Computed values

A surface Ni atom (bonded to 6 Al and 3 Ni, and to S of the adsorbate; 0.1 Å below the adsorbate-free surface's top heavy atom) beside intact adsorbed SO2 on bare NiAl (110) substrate (adsorbed at a surface density of 1.08 × 10¹⁴ per cm²) was studied in r2SCAN on r2SCAN+rVV10 geometries, where its ground-state partial charge on Ni from Bader analysis equals -1.45 e and its net Bader charge of the core-ionized nickel atom, core-hole charge included equals -0.76 e. A surface Ni atom (bonded to 4 Si, and to Cl and W of the adsorbate; 0.3 Å above the adsorbate-free surface's top heavy atom) beside intact adsorbed WOCl4 on bare NiSi (010) substrate (Pnma axes, b < a, c) (adsorbed at a surface density of 0.89 × 10¹⁴ per cm²) was studied in r2SCAN on r2SCAN+rVV10 geometries (remark: the thin slab distorts; the surface is metastable, as it has a lower form; at best metastable, as a reacted form is lower), where its ground-state partial charge on Ni from Bader analysis equals -0.35 e and its net Bader charge of the core-ionized nickel atom, core-hole charge included equals 0.00 e.